Calculated properties

crystal, space group, case, theory, remark, result
CuAu-I ordered InGaAs2, P-4m2, "vacancy of Ga, an ordered alloy, in its lowest form at each charge", HSE06, the spin is unsure; not checked against measurements, "lowest principal value of the elastic dipole tensor for q = -1, E_F = E_VBM (positive = expansive) -4.7 eV; intermediate principal value of the elastic dipole tensor (positive = expansive) for charge state -1, Fermi level at the VBM -4.6 eV; P_1 in the -1 charge state for E_F = E_v (elastic dipole principal values ordered P_1 ≥ P_2 ≥ P_3, positive for dilatation of the crystal) -1.9 eV"
zinc-blende SZn, -, "N incorporated on the S sublattice (NS), in its lowest form at each charge", r2SCAN, not checked against measurements, minimum principal component of the elastic dipole tensor for q = 0 (positive = expansive) -5.3 eV; median of the three elastic dipole tensor eigenvalues for the defect with charge 0 (positive when the crystal tends to expand) -5.3 eV; largest principal value of the elastic dipole tensor in charge state 0 (positive for lattice expansion) -4.7 eV
Nb, Im-3m, "interstitial B, in the lowest form on its migration path", RPBE, the same calculation in PBEsol missed its lab check, "minimum principal component of the elastic dipole tensor (positive = expansive) 8.9 eV; middle principal value of the elastic dipole tensor P_ij (positive = expands the crystal) 8.9 eV; elastic dipole tensor, max. principal value (> 0 for expansion) 16.2 eV"
rutile O2Sn, -, "Y incorporated on the Sn sublattice (YSn), in its lowest form at each charge", HSEsol, the supercell may bias an open shell's anisotropy; not checked against measurements, minimum principal component of the elastic dipole tensor for q = 0 (positive = expansive) 12.5 eV; median of the three elastic dipole tensor eigenvalues for the defect with charge 0 (positive when the crystal tends to expand) 14.1 eV; largest principal value of the elastic dipole tensor in charge state 0 (positive for lattice expansion) 17.3 eV
m-O2Zr, -, "As incorporated on the O sublattice (AsO), in its lowest form at each charge", r2SCAN, not checked against measurements, "lowest principal value of the elastic dipole tensor for q = +1, E_F = E_VBM (positive = expansive) 11.8 eV; intermediate principal value of the elastic dipole tensor (positive = expansive) for charge state +1, Fermi level at the VBM 14.6 eV; P_1 in the +1 charge state for E_F = E_v (elastic dipole principal values ordered P_1 ≥ P_2 ≥ P_3, positive for dilatation of the crystal) 23.4 eV"
diamond cubic Si, Fd-3m, "Tc in an interstitial position (Tc(i)), in its lowest form at each charge", DD-r²SCAN, -, minimum principal component of the elastic dipole tensor for q = 0 (positive = expansive) -0.1 eV; median of the three elastic dipole tensor eigenvalues for the defect with charge 0 (positive when the crystal tends to expand) 1.1 eV; largest principal value of the elastic dipole tensor in charge state 0 (positive for lattice expansion) 1.1 eV
monoclinic HfO2, P21/c, "Br incorporated on the O sublattice (BrO), in its lowest form at each charge", DD-r²SCAN, not checked against measurements, "lowest principal value of the elastic dipole tensor for q = +1, E_F = E_VBM (positive = expansive) -1.4 eV; intermediate principal value of the elastic dipole tensor (positive = expansive) for charge state +1, Fermi level at the VBM 9.1 eV; P_1 in the +1 charge state for E_F = E_v (elastic dipole principal values ordered P_1 ≥ P_2 ≥ P_3, positive for dilatation of the crystal) 29.9 eV"
beta-N4Si3, P63/m, "O–vacancy complex (ON–VN), in its lowest form at each charge", DD-r²SCAN, not checked against measurements, minimum principal component of the elastic dipole tensor for q = 0 (positive = expansive) -12.2 eV; median of the three elastic dipole tensor eigenvalues for the defect with charge 0 (positive when the crystal tends to expand) -7.9 eV; largest principal value of the elastic dipole tensor in charge state 0 (positive for lattice expansion) 16.7 eV